formula & symmetry & theory & result \\
\hline
BaAl$_4$ & #139 & DFT-r2SCAN & share of sunlight that a flat surface absorbs 40 %; plasmonic quality −ε1/ε2 at 300 nm 1.05; reflectance at 300 nm 68 %; transmittance of daylight through a film 10 nm thick 13 %; contrast of the reflectance between polarisations at 300 nm 5 points; ratio of the second-greatest to the greatest of the three principal plasma energies 1 \\
NaPd$_3$SnSi & #44 & DFT-r2SCAN & share of sunlight that a flat surface absorbs 48 %; plasmonic quality −ε1/ε2 at 633 nm 0.12; reflectance at 633 nm 52 %; transmittance of daylight through a film 10 nm thick 31 % \\